First-principles data

When C on N's site next to P on Si's site in β-Si3N4 (P63/m) (charge 0, on the N site with 3 Si at 1.73 to 1.74 Å, atom: C with 1 P at 1.66 Å and 2 Si at 1.77 to 1.78 Å, part of the defect) is calculated with PBEsol ΔSCF on r2SCAN geometries (remark: such values missed their lab check), the core-level C 1s binding-energy shift (relative to C on Si's site at charge 0) is -7.07 eV. When a C atom (in C16H41HfN4; bonded to 3 H and C; C-C 1.52 Å) of reacted Hf(NEt2)4 (turned into C16H41HfN4 (with H from the slab, on O)) on OH-terminated amorphous SiO2 (4.1 OH nm⁻²) (areal coverage of 0.34 per square nanometer) is calculated with r2SCAN ΔSCF on r2SCAN+rVV10 geometries (remark: not checked against measurements; one small patch, and a learned potential made the glass; the surface is metastable, as it has a lower form; other products may be lower), the core-level C 1s binding-energy shift (relative to C bonded to 3 H and C in gaseous Hf(NEt2)4) is -0.78 eV, the initial-state part of the C 1s shift (relative to C bonded to 3 H and C in gaseous Hf(NEt2)4) is 0.06 eV and the final-state (screening) part of the C 1s shift (relative to C bonded to 3 H and C in gaseous Hf(NEt2)4) is -0.84 eV. When a C atom (bonded to O and Co; C-O 1.14 Å, C-Co 1.80 Å; one of 2 alike) of intact adsorbed Co(CO)3(NO) on clean CoSi2(111) with the surface stacking sequence Si/Co/Si (areal coverage of 0.91 per square nanometer) is calculated with PBEsol ΔSCF on r2SCAN+rVV10 geometries (remark: not checked against measurements; at best metastable, as a reacted form is lower), the core-level C 1s binding-energy shift (relative to C bonded to O and Co in gaseous Co(CO)3(NO), after adding the adsorbate-free surface's work function) is -2.34 eV. When a C atom (bonded to 3 H and O) of intact adsorbed MeOH on bare Mo(110) slab (areal coverage of 0.89 per square nanometer) is calculated with PBEsol ΔSCF on r2SCAN+rVV10 geometries (remark: not checked against measurements; at best metastable, as a reacted form is lower), the core-level C 1s binding-energy shift (relative to C bonded to 3 H and O in gaseous MeOH, after adding the adsorbate-free surface's work function) is -1.29 eV.